formula, space group, system, functional, remark, result
Ni3Sb, No. 221, "(111) surface plane, 6.4 Å thick film", TM, doubtful: it includes the strain energy of another functional's geometry, E_surf 1.7 J/m2
YBiV2O8, No. 119, "(100) surface plane, 7.2 Å thick film", SOGGA, doubtful: it includes the strain energy of another functional's geometry, E_surf 0.4 J/m2
Ta6W5Al, No. 71, -, HSE06, -, density of states N(E) averaged over approximately EF ± 0.4 eV 0.581 states/eV per atom
La2Ag4ZnGa3, No. 115, -, r2SCAN, -, lattice parameter a 4.463 angstrom; lattice parameter c 10.60 angstrom
Y3MnAl3Ge2, No. 189, "(10-10) surface plane, 11.9 Å thick film", PET-OMat-S (machine-learned potential), not the ground state, E_surf 1.2 J/m2
TiMoCN, No. 186, "neutral N vacancy (VN), 32-atom host supercell", HISS, -, net μ_spin per cell 9.071 μ_B; largest local magnetic moment (spin contribution) 0.756 μ_B
MnFe4Pt4Ni, No. 99, "Au replacing Pt (AuPt) (site 3 of 4), x_Au = 12.5%", r2SCAN, not the ground state, density of states N(E) averaged over approximately EF ± 0.4 eV 0.601 states/eV per atom; degree of spin polarisation around EF -53.88 %; net μ_spin per cell 37.18 μ_B; largest local magnetic moment (spin contribution) 3.870 μ_B
infinite-layer SrCuO2, No. 123, -, N12, -, compression modulus 119 GPa
Ga3PAs2, No. 6, "neutral Ga-on-As antisite (GaAs) (site 2 of 4), 24-atom supercell, referenced to the pure elements", HSE06, doubtful: it includes the strain energy of another functional's geometry, ΔEf 2.5 eV
Ca8Rh, No. 225, -, HISS, -, calculated bandgap energy 0.0 eV
ScZr2N3, No. 164, "(10-10) surface plane, 8.3 Å thick film", r2SCAN, -, mean nearest-neighbour (NN) spacing 2.108 angstrom; slab thickness between the outermost nuclei 7.135 angstrom; separation of the closest pair of atoms 1.961 angstrom
Fe2Pt3, Fdd2, "(100) surface, 6.9 Å film", r2SCAN, -, work function Φ 5.2 eV
Pd3Au4, No. 71, "(010) surface plane, 3.9 Å thick film", r2SCAN, -, work function Φ 5.2 eV
Ti5Al2CN2, No. 166, "neutral Ti vacancy (VTi) (next to 3 C), 40-atom supercell, referenced to the pure elements", optPBE-vdW, doubtful: it includes the strain energy of another functional's geometry, ΔEf 5.3 eV
Zr3TiRh4, No. 123, "(110) surface plane, 4.4 Å thick film", r2SCAN, -, work function Φ 3.8 eV
Sr3Bi2Se6, No. 166, "Sn replacing Bi (SnBi), 1 out of 6", HSE06+D3(BJ), -, calculated ε(lowest unoccupied) − ε(highest occupied) 0.361 eV; net μ_spin per cell 1 μ_B; largest local magnetic moment (spin contribution) 0.213 μ_B
HfTiNi8, No. 83, -, SevenNet-l3i5 (machine-learned potential), -, G_Hill 58.92 GPa; Hill-averaged Young's modulus 160.6 GPa; maximum phonon frequency at Γ (simulation cell) 260.6 cm-1; enthalpy of mixing ΔH_mix from the I4/m end members TiNi4 and HfNi4 1.666 meV per atom; VRH Poisson's ratio 0.363; polycrystalline P-wave velocity 5.330 km/s
V2Mo3Cr4, No. 164, "(10-10) surface plane, 10.9 Å thick film", HSEsol, doubtful: it includes the strain energy of another functional's geometry, E_surf 3.7 J/m2
La2Rh4ZnGa3, P-4m2, "neutral Ga vacancy (5-fold site), 30-atom cell", PBEsol, -, density of states N(E) averaged over approximately EF ± 0.4 eV 0.493 states/eV per atom
EuTl3, No. 221, -, EV93, -, density of states N(E) averaged over approximately EF ± 0.2 eV 0.724 states/eV per atom; mean Fermi speed 6.147 10⁵ m/s; degree of spin polarisation around EF 26.12 %; largest local magnetic moment (spin contribution) 6.579 μ_B
Fe2MnGeN, No. 140, -, r2SCAN, not the ground state; doubtful; without LO-TO splitting, ω_max(Γ) 604 cm-1
Y5AgIn4, No. 123, "(101) surface plane, 10.5 Å thick film", MS-PBEl, -, work function Φ 3.6 eV
SrMn2Si2, No. 69, -, PBEsol, -, compression modulus 80 GPa
CoCu2Al2, I4mm, -, HSE06, -, calculated bandgap energy 0.0 eV